Task: estimate the rev-vdW-DF2 result for SiClF3* → SiClF2* + F* on Co/Si-terminated CoSi2(110) (remark: DFT didn't follow the whole path).
Answer: length of the breaking Si-F bond in the transition state 1.76 Å, abs(ν_imag) at the TS, rigid slab 50 cm^-1, net Bader charge of the adsorbate at the transition state -0.64 e and ZPE difference between transition state and initial state -0.05 eV